First-principles data

## a-In-Ga-O (cation ratio In:Ga = 2:1), In atom (bonded to 5 O; 3.86 Å from the defect) at an O vacancy (charge 0; the missing O was bonded to 4 In; nearest metals In at 1.8 Å, In at 2.1 Å, In at 2.3 Å, In at 2.7 Å and Ga at 3.7 Å)
HSE06 on r2SCAN geometries results
remark: such values missed their lab check, which had only other elements; a learned potential made the glass
C_Q (e²qQ/h) of ¹¹⁵In: 372 MHz

## a-In-Zn-O (cation ratio In:Zn = 5:1), In atom (bonded to 6 O; 3.87 Å from the defect) at interstitial H (charge -1; as H on metal; nearest metals Zn at 1.8 Å, In at 2.0 Å, In at 3.3 Å, In at 3.3 Å and In at 3.4 Å)
HSE06 on r2SCAN geometries results
remark: such values missed their lab check, which had only other elements; a learned potential made the glass; usually not the lowest form at this charge
C_Q (e²qQ/h) of ¹¹⁵In: -286 MHz

## amorphous In-Ga-Zn oxide (In:Ga:Zn = 3:1:1), In atom (bonded to 6 O; 3.19 Å from the defect) at interstitial H (charge -1; as a hydroxyl; nearest metals Zn at 2.5 Å, Ga at 2.7 Å, In at 2.7 Å, Zn at 2.7 Å and In at 2.9 Å)
LAK on r2SCAN geometries results
remark: such values missed their lab check, which had only other elements; a learned potential made the glass; it may ionize in a larger cell; metals trap two of the electrons, and in HSE06 such forms are almost never as stable as charge +1
C_Q (e²qQ/h) of ¹¹⁵In: -252 MHz

## a-In–Ga–Zn–O with cation ratio In:Ga:Zn = 10:1:1, In atom (bonded to 5 O; 2.49 Å from the defect) at an O vacancy holding two H (charge 0; as two H on metals; the missing O was bonded to 3 In and 1 Ga; nearest metals Ga at 1.8 Å, In at 2.3 Å, In at 2.4 Å, In at 2.5 Å and In at 3.6 Å)
r²SCAN results
remark: such values missed their lab check, which had only other elements; a learned potential made the glass; includes a lasting rearrangement of the glass
C_Q (e²qQ/h) of ¹¹⁵In: 150 MHz
asymmetry ηQ of the quadrupole coupling tensor: 0.54